Computed values

With PBE, we obtain for wurtzite cadmium(II) telluride an elastic constant C33 of 62.36 GPa, an elastic constant C44 of 10.89 GPa, a Poisson's ratio (Hill average) of 0.336, a longitudinal speed of sound in a polycrystal of 3.083 km/s, a transverse speed of sound in a polycrystal of 1.534 km/s and an elastic Debye temperature of 154.8 K. Experiment gives CdTe (F-43m) a longitudinal speed of sound of 3.08 km/s and a Debye temperature of 160.8 K (from elastic constants, limit T to 0 K). Experiment gives CdTe (zincblende, F-43m) a Poisson's ratio of 0.41 and a transverse speed of sound of 1.7 km/s (300 K).